At the MS1 level, Ba2TiGeO6 (space group P4/mmm) shows a conduction-band effective mass of 0.38 m_0.